When Ag₅Al₄ in Immm, #71 (ε_biax = -2.4% in the (010) plane) is calculated with PET-OMAD-S (machine-learned potential), the cell volume per atom is 15.9 Å3/atom.
When ScO₂ in C2/m, #12 is calculated with MACE-MPA-0 (machine-learned potential), the ΔHf is -3.01 eV/atom.
When HgZnS2 in R3m is calculated with r²SCAN, the cell volume per atom is 22.6 Å3/atom.
When KAg₂BiCl₆ in R3̄, #148 is calculated with WC (remark: doubtful), the hole eff. mass (directional harmonic avg.) is 3.675 m_e.
We ran HSE on Au5Sn4Bi in P3m1 and found that its D(E) averaged from about 0.2 eV below to about 0.2 eV above EF is 0.307 states/eV per atom.
When ZnInN in P4/nmm, #129 is calculated with r2SCAN+rVV10, the D(E) averaged from about 0.2 eV below to about 0.2 eV above EF is 0.323 states/eV per atom.
When CrRuFeAl in F4̄3m, #216 is calculated with GGA-PBEsol, the D(E) averaged from about 0.2 eV below to about 0.2 eV above EF is 0.854 states/eV per atom, the average band velocity magnitude at EF is 1.433 10⁵ m/s, the spin polarization ratio near the Fermi energy is 87.34 %, the isotropic shear modulus μ (Hill approximation) is 117.8 GPa, the VRH-averaged elastic modulus E is 303.9 GPa and the elastic stiffness constant C11 is 393.5 GPa.
When rhombohedral BiAlO3 in R3c is calculated with r2SCAN+rVV10, the electron effective mass is 0.37 m_e.
We ran GGA-PBEsol on Cd₂InSn in P2₁/m, #11 and found that its ΔHf is 0.04 eV/atom.
We ran r²SCAN on Na₂IrF₆ in P3̄1m, #162 (at p = 15 GPa) (remark: doubtful: the run may have ended in a false, metastable or unconverged electronic or spin state) and found that its D(E) averaged from about 0.2 eV below to about 0.2 eV above EF is 0.624 states/eV per atom, its spin polarization ratio near the Fermi energy is -99.73 % and its largest atomic spin magnetic moment is 0.570 μ_B.
We ran GGA-PBEsol on VNbO₄ in P4̄m2, #115 and found that its ΔHf is -2.44 eV/atom.
When BaCu2SnGe in I4mm (-1.2% biaxial strain in the (001) plane) is calculated with MACE-MPA-0 (machine-learned potential), the cell volume per atom is 22.4 Å3/atom.
We ran GGA-PBEsol on Ir₄Au₅Ni in P4/mmm, #123 and found that its total magnetic moment per atom is 0.03 μB/atom.
We ran HSE on BaLaNSe in Pca21 and found that its calculated Eg (direct) is 2.184 eV.
We ran EAM (force field) on Fe₃Au₅CoNi in Pm, #6 and found that its incompressibility is 158 GPa.
We ran r²SCAN on Nb2Os3Sn2 in R3m (-3% uniaxial strain along [0001]) and found that its lattice parameter a is 4.505 Å, its unit-cell parameter c is 21.05 Å, its density is 13.39 g/cm3, its mean nearest-neighbour distance is 2.639 Å, its shortest Sn–neighbor distance in the first coordination shell is 2.617 Å and its maximum first-shell Sn–neighbour separation r_max is 3.318 Å.